First-principles data

W (space group Im-3m, #229) (under equibiaxial tensile strain in the (111) plane, relaxed along the normal) was studied in r2SCAN meta-GGA (remark: not checked against measurements; in r2SCAN an instability sets in before the peak), where its ideal biaxial tensile strength σid (first peak in true stress) equals 52.8 GPa, its in-plane equibiaxial strain ΔL/L0 at the stress peak equals 20 % and its theoretical strength as a fraction of the biaxial elastic modulus equals 0.092.
Cu (space group Fm-3m) (in biaxial tension in (100), equal strains in the plane, free along its normal) was studied in r2SCAN meta-GGA (remark: not checked against measurements), where its ideal biaxial tensile strength σid (first peak in true stress) equals 3.48 GPa, its in-plane equibiaxial strain ΔL/L0 at the stress peak equals 5 % and its theoretical strength as a fraction of the biaxial elastic modulus equals 0.025.
Within RPBE, C (space group Fd-3m, #227) (under equibiaxial tensile strain in the (111) plane, relaxed along the normal) (remark: not checked against measurements) is found to have an ideal biaxial tensile strength σid (first peak in true stress) of 89.9 GPa and an in-plane equibiaxial strain ΔL/L0 at the stress peak of 20 %.
Within RPBE, Ir (space group Fm-3m, #225) (under equibiaxial tensile strain in the (100) plane, relaxed along the normal) (remark: not checked against measurements; in r2SCAN an instability sets in before the peak) is found to have an ideal biaxial tensile strength σid (first peak in true stress) of 34.5 GPa and an in-plane equibiaxial strain ΔL/L0 at the stress peak of 11.1 %.
Within RPBE, GaAs (space group F-43m, #216) (under equibiaxial tensile strain in the (100) plane, relaxed along the normal) (remark: not checked against measurements) is found to have an ideal biaxial tensile strength σid (first peak in true stress) of 9.40 GPa and an in-plane equibiaxial strain ΔL/L0 at the stress peak of 20 %.
SiC (space group P63mc) (4H polytype, in biaxial tension in (10-10), equal strains in the plane, free along its normal) was studied in r2SCAN meta-GGA (remark: not checked against measurements; in r2SCAN an instability sets in before the peak), where its ideal biaxial tensile strength σid (first peak in true stress) equals 47.1 GPa, its in-plane equibiaxial strain ΔL/L0 at the stress peak equals 18 % and its theoretical strength as a fraction of the biaxial elastic modulus equals 0.081.
Within RPBE, GaN (space group P6₃mc, #186) (hexagonal wurtzite, stretched by the same strain along both axes in (10-10), thickness unconstrained) (remark: not checked against measurements; in r2SCAN an instability sets in before the peak) is found to have an ideal biaxial tensile strength σid (first peak in true stress) of 26.6 GPa and an in-plane equibiaxial strain ΔL/L0 at the stress peak of 14.9 %.
Within RPBE, Ta (space group Im-3m, #229) (under equibiaxial tensile strain in the (111) plane, relaxed along the normal) (remark: not checked against measurements; in r2SCAN an instability sets in before the peak) is found to have an ideal biaxial tensile strength σid (first peak in true stress) of 32.2 GPa and an in-plane equibiaxial strain ΔL/L0 at the stress peak of 24 %.